Simulation summary

At the r2SCAN level, S on C's site in C (space group Fd-3m) (neutral) shows a S displacement from the ideal lattice site of 0.29 angstrom.
According to LAK on r2SCAN geometries, an O atom (bonded to 2 In and 1 Zn; 3.00 Å from the defect) at interstitial H (charge -1; as a hydroxyl; nearest metals Zn at 2.4 Å, Zn at 2.4 Å, Zn at 2.5 Å, In at 2.7 Å and Ga at 2.8 Å) in amorphous form of InGaZnO4 (remark: such values missed their lab check; a learned potential made the glass; metals trap two of the electrons, and in HSE06 such forms are almost never as stable as charge +1; includes a lasting rearrangement of the glass) has an oxygen-17 quadrupolar coupling C_Q of 4.47 MHz.
According to r2SCAN+rVV10, wurtzite GaN with 25% Sc on the cation sublattice ((0001)-oriented film at +2% biaxial strain, single Ga36Sc12N48 special quasirandom structure, monodomain) (remark: this method missed its lab check) has a d33,f along the film normal of 9.17 pm/V.
At the B2GP-PLYP-D3(BJ)//ωB97X-D3(BJ) level, gaseous MoCp2Br2 (name: dibromobis(cyclopentadienyl)molybdenum) (remark: not checked against measurements) shows a vertical IE of 6.69 eV, an ionization energy (adiabatic) of 6.50 eV, an adiabatic electron affinity (AEA) with the anion as a loose complex of fragments of 1.52 eV and a vertical detachment energy of the anion (weakly bound fragments) of 3.34 eV.
At the HISS level, one F atom replacing one O atom in amorphous In-Ga-Zn oxide (In:Ga:Zn atomic ratio 3:1:2) (at an O site originally bonded to Zn at 1.94 Å, Ga at 1.95 Å, Zn at 2.06 Å, In at 2.24 Å, Fermi level at the conduction band minimum, against ½F2 and ½O2) (remark: a learned potential made the glass; not checked against measurements; one site in one model; may include the glass's own relaxation) shows a ΔE_f (charge +1) of -0.24 eV.
At the ωB97M-V//r2SCAN+rVV10 level, HBr on hydroxylated wurtzite-phase ZnO(0001) carrying 5.6 μ-OH groups per nm² (coverage 0.92 per nm², reacted: split into Br (on Zn) and H (on O), 1 Br-H bond opened) (remark: not checked against measurements; the slab has an unscreened polarization field; other products may be lower) shows a reactive adsorption energy relative to the gas-phase molecule (negative = exothermic) of -2.59 eV.
According to LDA, wurtzite Al0.75Sc0.25N with B on 2.08% of the cation sites (stress-free, one quasi-random Al35Sc12BN48 cell, uniform polarization reversal through the layered hexagonal structure) (remark: not checked against measurements) has an energy barrier to polarisation reversal, ΔE_b of 83.5 meV per formula unit and an energy of the polarization-reversed state with respect to the starting state, for a fixed dopant arrangement of 0.3 meV per formula unit.
At the transition-state theory on r2SCAN+rVV10 level, the reaction Si-CH3 + HBr → Si-Br + CH4 of one molecule with one Si-CH3 bond in organosilicate glass (SiCOH) with CH3/Si = 2/3 (Si27C18O45H54 model) (attack at the Si of one SiO3C1 unit, 1.85 Å bond picked for low saddle-point energy, leaving C attached to 3 H and 1 Si at 110°, 111° and 112° to this bond) (remark: not checked against measurements; the glass is a bond-switching model; no tunnelling or back reaction) shows a log10 of the attempt frequency in s⁻¹ at 900 °C, including the zero-point energy factor of 12.4.
At the r2SCAN level, a (21-34) twin in hexagonal close-packed ruthenium (remark: not checked against measurements) shows a work of separation into two free surfaces of 4.90 J/m^2.
At the LAK with a full core hole on r2SCAN geometries level, an O atom (neighbours Zn at 2.02 Å (which has 3 O), Zn at 2.03 Å (5 O), In at 2.06 Å (5 O), In at 2.15 Å (5 O); 2.67 Å from the defect) at an O vacancy (charge 0; the missing O was bonded to 3 In and 1 Zn; nearest metals Zn at 1.8 Å, In at 2.0 Å, In at 2.5 Å, In at 2.7 Å and Zn at 2.8 Å) in amorphous In-Zn oxide (In:Zn = 1:1) (remark: such values missed their lab check; a learned potential made the glass) shows an O K-edge XANES onset shift (same atom, with defect minus without) of -0.42 eV and an O K-edge absorption centroid shift relative to the same atom without the defect of 0.00 eV.
At the RPBE + transition-state theory with r2SCAN vibrations level, ScSi (space group Cmcm) (0.2 at% Si above stoichiometry) (remark: the same calculation in r2SCAN missed its lab check on diffusion in compounds; a lower path may exist) shows a local Arrhenius slope at 300 °C, as an activation energy, of the net-transport (not tracer) diffusivity of Si in the b direction of 2.29 eV, a log₁₀ of the b-axis Si diffusivity for net mass transport (not the tracer diffusivity) in cm²/s at 100 °C of -36.0, a log₁₀ of the b-axis Si diffusivity for net mass transport (not the tracer diffusivity) in cm²/s at 300 °C of -25.2 and a log₁₀ of the b-axis Si diffusivity for net mass transport (not the tracer diffusivity) in cm²/s at 400 °C of -22.2.
According to PBEsol + Boltzmann transport with a constant mean free path, Zr5NiSb3 (space group P6_3/mcm) (relaxed using the r2SCAN functional) (remark: the same calculation in r2SCAN missed its lab check; the mean Hall coefficient's sign depends on the scattering that is assumed; so anisotropic that a polycrystal's value can lie far from the mean) has an ordinary Hall coefficient for B ∥ a and ω_cτ ≪ 1 at 295 K (R_H < 0 for electrons) of 0.628 ×10⁻¹⁰ m³/C, an ordinary Hall resistivity per unit field ρ_H/B at 295 K for weak B along c (negative for electron-like conduction) of 9.36 ×10⁻¹⁰ m³/C and an orientationally averaged weak-field ordinary Hall coefficient at 295 K of 3.54 ×10⁻¹⁰ m³/C.
According to r2SCAN ΔSCF on r2SCAN+rVV10 geometries, a C atom (bonded to 3 H and N; C-N 1.48 Å) of intact adsorbed SiMe3(NMe2) on bare monoclinic HfO2(-111) (coverage 0.76 per nm²) (remark: not checked against measurements) has a C 1s CLS (reference: C bonded to 3 H and 1 N in gaseous TMSDMA) of -0.13 eV, an initial-state shift ΔE_init(C 1s) relative to C bonded to 3 H and N in a free Me3SiNMe2 molecule of 1.16 eV and a final-state (relaxation) part of the C 1s binding-energy shift vs C bound to 3 H and one N in gaseous (dimethylamino)trimethylsilane of -1.29 eV.
At the RPBE//rev-vdW-DF2 level, C2H4 adsorbed on the Cu (111) facet (remark: the same calculation in rev-vdW-DF2 missed its lab check) shows an energy of adsorption (negative = exothermic) of 0.23 eV and an energy of formation from CH4(g) and H2(g) of 2.65 eV.
According to r2SCAN+rVV10 on rescaled r2SCAN geometries, one He atom captured by the Cu monovacancy in CuAl2 (space group I4/mcm) (He coordination: 10 Al + 3 Cu, one Al relocated (Al site → Cu site)) (remark: not checked against measurements) has a binding energy E_b between the vacancy and the He interstitial (zero-point vibrations omitted, positive if binding is favourable) of 0.58 eV and a He–vacancy binding energy (relative to interstitial He, positive for attraction, with r2SCAN ZPE correction) of 0.59 eV.
At the r2SCAN+rVV10 level, the TaCl5/monoclinic ZrO2(-111) adsorption system, bare surface (adsorbed without dissociation, 0.75/nm²) (remark: not checked against measurements) shows an adsorption energy, defined as E(adsorbate/surface) − E(surface) − E(free adsorbate) of -3.43 eV.
According to r2SCAN+rVV10, antipolar Pbca Hf0.5Zr0.5O2 co-doped with 6.25% Al and 6.25% Ga on the cation sublattice and charge-compensated by 3.12% vacancies on the O sublattice (relaxed lattice parameters and positions (zero stress), one Hf14Zr14Al2Ga2O62 SQS, no configurational averaging) has a unit-cell volume per cation site of 32.67 Å³.
According to r2SCAN, the complex formed by oxygen at an interstitial site and hydrogen at an interstitial site (O_i–H_i) in diamond cubic Si (space group Fd-3m) (charge -1, Cs symmetry, local vibrational mode: the 5th highest of 5, mostly of atoms other than the defect's H and O) has a kinetic energy fraction of the mode localized on a Si neighbor at 1.60 Å from the defect O of 0.43, a kinetic energy fraction of the mode localized on a Si neighbor at 1.63 Å from the defect H of 0.42 and a fraction of the mode's kinetic energy localized on the defect's O atom of 0.04.
According to r2SCAN+rVV10, the reaction NH3(g) + CH3* → NH2* + CH4(g) (exchange with a surface group; the molecule's H atom bonds to the surface group's C atom, and the rest of the molecule stays on the surface) at a surface In atom next to Ga on H-terminated GaN(0001) apart from the reaction site (75% H coverage of the top-layer atoms, H bonded to a neighbouring Ga, lateral cell area 1.05 nm²) has a d(H–C) at the TS (bond formed) of 1.29 angstrom, a transition-state interatomic distance of the N–H bond broken in the reaction of 1.54 angstrom, a transition-state interatomic distance of the In–C bond broken in the reaction of 2.38 angstrom and a lower bound on the imaginary vibrational wavenumber of the transition state of 957 1/cm.
According to ωB97X-D3(BJ), the gas-phase addition CrO2Cl2 + H2 → Cr(OH)2Cl2 has a ΔS‡ (298 K, 1 bar, singlet path, vs. separated reactants) of -126.2 J/(mol K) and a ΔZPVE from the separated reactants to the singlet TS of 11.7 kJ/mol.
At the transition-state theory on RPBE//r2SCAN+rVV10 level, the etch step (*O)Si(OH)3 + H2O(g) + H2O(g) → *OH + H2O(g) + Si(OH)4(g) (H2O breaking the last Si-O back bond, with a second H2O as the proton's relay; once the site has reacted with 1 H2O) on hydroxylated (0001) surface of α-quartz SiO2 with 9.7 geminal Si-OH groups per nm² (simulation box with 1.44 nm² in-plane area) (remark: r2SCAN+rVV10 missed its lab check on barriers; a higher saddle may lie on the way; the products lie above the transition state) shows a base-10 logarithm of the first-order rate constant in s⁻¹ for reaction of the adsorbed reactant at 25 °C of -34.3, a base-10 logarithm of the first-order rate constant in s⁻¹ for reaction of the adsorbed reactant at 250 °C of -14.8 and a base-10 logarithm of the first-order rate constant in s⁻¹ for reaction of the adsorbed reactant at 600 °C of -4.5.
According to ωB97M(2)//PBE0-D3(BJ), the gas-phase reaction Sb(vinyl)3 → SbH(vinyl)2 + C2H2 (remark: not checked against measurements) has a reaction enthalpy at 298 K of 156.8 kJ/mol.
According to ωB97M-V/C-PCM//B3LYP-D4, the aqueous cleavage of the Si-Si bond of SiH(GeH3)(SiH3)-SiH3 (a cluster model of SiGe) by F⁻ (3 further explicit waters, etchant at 1 mol/L, associative path) (remark: this method missed its lab check; the change with temperature is unreliable) has a log10(k_Eyring/s⁻¹) per bond at 80 °C with 1 mol/L etchant of -4.3.
At the r2SCAN level, a Si₂Ge≡Si• defect at a HfO2/SiO2 dielectric on Si0.5Ge0.5(001) pseudomorphic to Si (0.6 Å into the Si0.5Ge0.5 from interface 4, the lower (001) face of Si0.5Ge0.5 against SiO2, Fermi level at the VBM of Si0.5Ge0.5, against H2 molecules) (remark: one site in one model; not checked against measurements) shows a formation energy relative to the H-passivated site (q = 0) of 0.99 eV and a formation energy relative to the H-passivated site (q = -1) of 1.07 eV.